DFT results

crystal  space group  system  theory  remark  result
CaZn  No. 123  -  optB88-vdW  doubtful  energy relative to the Cmcm phase 31.72 meV atom⁻¹
NbNi3  P63/mmc  -  LAK  -  mean density of states in a window of roughly ±0.2 eV centred on EF 0.533 states/eV per atom
ZrMn2Zn3  No. 123  ε_biax = -1% in the (001) plane  PBEsol  -  mean density of states in a window of roughly ±0.4 eV centred on EF 0.667 states/eV per atom; highest spin moment of any atom 3.237 μ_B; strain-induced change in total energy 0.486 meV atom⁻¹; average in-plane stress (tensile positive) -0.700 GPa
VFeGaC  No. 164  -  MACE-MPA-0 (machine-learned potential)  -  shear modulus (VRH average) 72.92 GPa; VRH Young's modulus 191.2 GPa; elastic tensor component C11 296.3 GPa; elastic tensor component C12 125.0 GPa; elastic tensor component C13 124.4 GPa; elastic tensor component C33 202.5 GPa
La2Ir4GaGe3  No. 115  -  PBEsol  -  ΔEf -0.79 eV atom⁻¹
Ta2Ni3  No. 129  ε_biax = -1% in the (001) plane  r2SCAN  -  V/N 13.3 Å³ per atom
MnAlO3  No. 148  -  HSE06  not the ground state  highest spin moment of any atom 3.759 μ_B
Zr2Sn  No. 139  -  r2SCAN  -  mass per unit volume 7.297 g/cc; average nearest-neighbor distance 2.939 Å; length of lattice vector a 4.118 Å; length of lattice vector c 16.16 Å; smallest separation between any tin atom and another atom 2.953 Å
Au2ZnGa3  No. 132  -  PBEsol+D3(BJ)  doubtful: it includes the strain energy of another functional's geometry  ΔE relative to the Pn-3m configuration 6.998 meV atom⁻¹
V2CrS4Se2  No. 156  ε_biax = +1.5% in the (0001) plane  r2SCAN+rVV10  -  mean density of states in a window of roughly ±0.2 eV centred on EF 0.347 states/eV per atom; spin polarization around the Fermi energy 19.20 %; highest spin moment of any atom 2.386 μ_B
MnNi2Zn  No. 166  at the lattice parameters of MnIr2Zn  r2SCAN  -  average nearest-neighbor distance 2.602 Å; average nearest-neighbor distance at the 8-coordinate Ni site 2.608 Å
Pb7S3SeTe3  R3m  -  PBEsol  -  V/N 29.1 Å³ per atom